Calculated properties

Q: What does HISS give for the point defect Ba_Sr in tetragonal PdSn3Sr (I4mm, tetragonal) (1/5 substitution)?
A: The electronic DOS in a window of about ±0.4 eV centered on the Fermi energy is 0.268 states/eV per atom.

Q: What does DFT (r2SCAN) give for Sn substituting for Si (site 5 of 8) in GeSi4C2 (Cm) (1 in 24)?
A: The electronic DOS in a window of about ±0.4 eV centered on the Fermi energy is 0.179 states/eV per atom.

Task: estimate the HISS result for cubic AlGeV6 (Pm-3, cubic).
Answer: electronic DOS in a window of about ±0.4 eV centered on the Fermi energy 0.678 states/eV per atom, spin polarization ratio near the Fermi energy -47.81 % and largest local magnetic moment (spin contribution) 0.363 Bohr magnetons

Q: What does DFT (LDA) give for tetragonal Ag3Au12Mn (P4/mmm, tetragonal) (remark: doubtful)?
A: The electronic DOS in a window of about ±0.4 eV centered on the Fermi energy is 0.358 states/eV per atom.

Task: estimate the HSE06+D3(BJ) result for a neutral Se-on-Te antisite (site 1 of 4) in Hf3Zr2Se6Te4 (P3m1) (45-atom cell).
Answer: electronic DOS in a window of about ±0.4 eV centered on the Fermi energy 0.142 states/eV per atom

Task: estimate the DFT-PBEsol result for a neutral O vacancy in Sr2TiGaO6 (Fm-3m) (30-atom cell) (remark: doubtful: the average over energy may be far from the value at the Fermi level itself, and can even change the other way).
Answer: electronic DOS in a window of about ±0.4 eV centered on the Fermi energy 0.408 states/eV per atom

Task: estimate the r²SCAN+SOC result for the point defect Hf_Zr (site 2 of 3) in rhombohedral S3Zr2 (R-3, rhombohedral) (1/16 substitution).
Answer: electronic DOS in a window of about ±0.4 eV centered on the Fermi energy 0.413 states/eV per atom

Q: What does DFT (r2SCAN) give for the neutral point defect V_Hf (15-fold site) in trigonal Ge6Hf5Mo5 (P321, trigonal) (32-site supercell)?
A: The electronic DOS in a window of about ±0.4 eV centered on the Fermi energy is 0.558 states/eV per atom.

Task: estimate the hybrid DFT (HSE06) result for the point defect C_Ge (site 1 of 6) in rhombohedral Ge6SiSn (R3m, rhombohedral) (1/24 substitution).
Answer: electronic DOS in a window of about ±0.4 eV centered on the Fermi energy 0.042 states/eV per atom

Task: estimate the HSE12s result for the point defect Sn_Ge (next to 3 Cu and 6 Sc) in trigonal CuGeSc (P31m, trigonal) (1/9 substitution).
Answer: electronic DOS in a window of about ±0.4 eV centered on the Fermi energy 0.129 states/eV per atom

Task: estimate the DFT (r2SCAN) result for the neutral point defect V_N in β-Mn-type Co2Mo3N (24-site supercell).
Answer: electronic DOS in a window of about ±0.4 eV centered on the Fermi energy 0.870 states/eV per atom, spin polarization ratio near the Fermi energy -33.30 %, total spin moment m_s of the cell 11.91 Bohr magnetons and largest local magnetic moment (spin contribution) 1.763 Bohr magnetons

Task: estimate the DFT (r2SCAN) result for Au4CdSb3 (Cmmm).
Answer: electronic DOS in a window of about ±0.4 eV centered on the Fermi energy 0.447 states/eV per atom

Task: estimate the hybrid DFT (HSE06) result for orthorhombic FeSiU (Pnma, orthorhombic).
Answer: electronic DOS in a window of about ±0.4 eV centered on the Fermi energy 0.939 states/eV per atom

Q: What does DFT-PBEsol give for the neutral point defect Mo_Al (site 2 of 4) in trigonal Al9CuMoW (P312, trigonal) (36-site supercell)?
A: The electronic DOS in a window of about ±0.4 eV centered on the Fermi energy is 0.415 states/eV per atom.

Q: What does DFT-PBEsol give for the point defect K_Ba (7-fold site) in triclinic Ba3GaZn3 (P-1, triclinic) (1/12 substitution)?
A: The electronic DOS in a window of about ±0.4 eV centered on the Fermi energy is 0.799 states/eV per atom.

Task: estimate the SG4 result for V7Pd (I4/mmm).
Answer: electronic DOS in a window of about ±0.4 eV centered on the Fermi energy 1.072 states/eV per atom

Q: What does r²SCAN+SOC give for the point defect Cu_Zr in AlB2-type B2Zr (dopant: Cu, 12.5%)?
A: The electronic DOS in a window of about ±0.4 eV centered on the Fermi energy is 0.158 states/eV per atom.

Task: estimate the hybrid DFT (HSE06) result for the point defect Lu_La (15-fold site) in orthorhombic CuLa3 (Pnma, orthorhombic) (1/24 substitution).
Answer: electronic DOS in a window of about ±0.4 eV centered on the Fermi energy 0.945 states/eV per atom

Q: What does HSE06+D3(BJ) give for Li substituting for Nb in 1T-NbS2 (P-3m1) (1 in 9)?
A: The electronic DOS in a window of about ±0.4 eV centered on the Fermi energy is 0.316 states/eV per atom.

Q: What does DFT (r2SCAN) give for the point defect Si_Ga in tetragonal CuGaNiPd (I-4m2, tetragonal) (1/8 substitution)?
A: The electronic DOS in a window of about ±0.4 eV centered on the Fermi energy is 0.327 states/eV per atom.

Task: estimate the DFT-PBEsol result for the neutral point defect V_Ni (next to 4 Co, 4 Ni and 4 Pt) in tetragonal Co2FeNi4Pt (P4mm, tetragonal) (32-site supercell).
Answer: electronic DOS in a window of about ±0.4 eV centered on the Fermi energy 1.105 states/eV per atom, spin polarization ratio near the Fermi energy -48.89 %, total spin moment m_s of the cell 35.74 Bohr magnetons and largest local magnetic moment (spin contribution) 2.744 Bohr magnetons

Task: estimate the DFT-PBEsol result for the neutral point defect V_Se (next to 3 Cr and 1 Ni) in cubic Cr4InNiSe8 (F-43m, cubic) (28-site supercell) (remark: doubtful).
Answer: electronic DOS in a window of about ±0.4 eV centered on the Fermi energy 0.379 states/eV per atom, spin polarization ratio near the Fermi energy 65.01 %, total spin moment m_s of the cell 23.7 Bohr magnetons and largest local magnetic moment (spin contribution) 3.088 Bohr magnetons

Task: estimate the HISS result for Ta substituting for V in Ti2VFe (P4/mmm) (1 in 8).
Answer: electronic DOS in a window of about ±0.4 eV centered on the Fermi energy 0.467 states/eV per atom

Q: What does DFT (LDA) give for trigonal AgAl3Pd (P3m1, trigonal)?
A: The electronic DOS in a window of about ±0.4 eV centered on the Fermi energy is 0.204 states/eV per atom.

Q: What does rMS-RPBEl give for orthorhombic CrHfP (Pnma, orthorhombic)?
A: The electronic DOS in a window of about ±0.4 eV centered on the Fermi energy is 0.695 states/eV per atom, the spin polarization ratio near the Fermi energy is 38.89 % and the largest local magnetic moment (spin contribution) is 1.186 Bohr magnetons.

Task: estimate the BEEF-vdW result for a neutral Pt vacancy (site 1 of 4) in Pt2Cu3 (Pm) (30-atom cell).
Answer: electronic DOS in a window of about ±0.4 eV centered on the Fermi energy 0.524 states/eV per atom

Q: What does DFT-PBEsol give for the neutral point defect Rh_i in tetragonal As3AuLa2Rh4 (P-4m2, tetragonal) (30-site supercell) (remark: doubtful: the average over energy may be far from the value at the Fermi level itself, and can even change the other way)?
A: The electronic DOS in a window of about ±0.4 eV centered on the Fermi energy is 0.568 states/eV per atom.

Q: What does DFT (r2SCAN) give for orthorhombic NP4Sc4Ta (Immm, orthorhombic)?
A: The electronic DOS in a window of about ±0.4 eV centered on the Fermi energy is 0.249 states/eV per atom.

Task: estimate the hybrid DFT (HSE06) result for the point defect Ta_Nb in rhombohedral GeMn3Nb2 (R-3m, rhombohedral) (dopant: Ta, 25%).
Answer: electronic DOS in a window of about ±0.4 eV centered on the Fermi energy 0.551 states/eV per atom, spin polarization ratio near the Fermi energy 12.98 %, total spin moment m_s of the cell 19.91 Bohr magnetons and largest local magnetic moment (spin contribution) 3.975 Bohr magnetons

Task: estimate the DFT (r2SCAN) result for the point defect Ni_Ru in tetragonal FeIr6Ru (P4/mmm, tetragonal) (1/4 substitution).
Answer: electronic DOS in a window of about ±0.4 eV centered on the Fermi energy 0.895 states/eV per atom, spin polarization ratio near the Fermi energy -2.80 %, total spin moment m_s of the cell 1.83 Bohr magnetons and largest local magnetic moment (spin contribution) 3.316 Bohr magnetons

Q: What does DFT-PBEsol give for tetragonal Fe2MnPdTi4 (P4/mmm, tetragonal)?
A: The electronic DOS in a window of about ±0.4 eV centered on the Fermi energy is 0.627 states/eV per atom and the energy relative to the composition-weighted average of Ti4Mn3Pd and Ti4Fe3Pd in their P4/mmm forms is -27.86 meV per atom.

Task: estimate the r²SCAN-L result for the point defect Hf_Nb (site 1 of 3) in trigonal C2N2Nb3Ta5 (P3m1, trigonal) (1/12 substitution).
Answer: electronic DOS in a window of about ±0.4 eV centered on the Fermi energy 0.375 states/eV per atom